Computed values

1. Cd2Mg4S5Se (space group P3m1, no. 156), sheared by +1.5% between the [11-20] and [0001] axes: hybrid DFT (HSE06) CBM effective mass 0.26 mₑ
2. CH6N4O4 (space group P21/c, no. 14), pressurized to 6 GPa: PBEsol+D3 CBM effective mass 2.98 mₑ
3. GePb4S4Se (space group R3m, no. 160): DFT (r2SCAN) CBM effective mass 0.19 mₑ
4. Sr2Lu2O5 (space group P4/mmm): MS2 CBM effective mass 0.37 mₑ
5. MgPb3Se2Te2 (space group R3m, no. 160): DFT (LDA) CBM effective mass 0.20 mₑ
6. Hg2MgTe4Zn (space group R3m, no. 160): WC CBM effective mass 0.04 mₑ
7. Sn4Se3Te, sheet, +1.5% biaxial strain in its plane: DFT (r2SCAN) CBM effective mass 0.19 mₑ
8. In2AlTeSe2 (space group Cm), -3% biaxial strain in the (001) plane, other dimensions held: r2SCAN+D3(BJ) (remark: doubtful) CBM effective mass 0.36 mₑ